DFT results

We ran r²SCAN on La4Ag3 [#139] and found that its imaginary part of the dielectric constant due to interband transitions at 3 eV is 9.3 and its imaginary part of the dielectric constant due to interband transitions at 5 eV is 4.2.